Calculated properties

r2SCAN with spin–orbit coupling gives YSc5N6 (C2/m) (remark: The undoped crystal's own electrons and holes change the coefficient by 10 μV/K or more up to 10¹⁹ per cm³ at 600 K and up to 10²⁰ at 900 K, and the second set's often at heavier doping and lower temperature too. Those values, of which some even have their sign reversed, hang on the gap, and on giving electrons and holes the same relaxation time. r2SCAN usually makes a gap too narrow. HSE06 gives these bands a gap of 0.94 eV) an intrinsic σ/τ at room temperature of 0.0021 ×10¹⁸ per Ω m s, an intrinsic σ/τ at 600 K of 0.23 ×10¹⁸ per Ω m s and an intrinsic σ/τ at 900 K of 1.4 ×10¹⁸ per Ω m s.
r2SCAN with spin–orbit coupling gives YbCuSb (ytterbium copper antimonide) (P63/mmc, no. 194) (remark: The undoped crystal's own electrons and holes change the coefficient by 10 μV/K or more up to 10²¹ per cm³ at 300 K, up to 10²¹ at 600 K and up to 10²¹ at 900 K, and the second set's often at heavier doping and lower temperature too. Those values, of which some even have their sign reversed, hang on the overlap, and on giving electrons and holes the same relaxation time. r2SCAN can close a real gap) an intrinsic σ/τ at room temperature of 75 ×10¹⁸ per Ω m s, an intrinsic σ/τ at 600 K of 110 ×10¹⁸ per Ω m s and an intrinsic σ/τ at 900 K of 140 ×10¹⁸ per Ω m s.